Computed values

* ZrSi2 (Cmcm), Cl migration by the interstitial mechanism, at rest Cl takes a site of Si and pushes that atom out, at the highest saddle for diffusion within the (010) plane, Cl next to 2 Zr and 8 Si, host Si displaced off the lattice sites: DFT-r2SCAN minimum Cl-Zr distance 2.56 angstrom, minimum Cl-Si distance 2.73 angstrom, d(Cl–V_Si) with the vacancy at the nearest ideal Si site 1.04 angstrom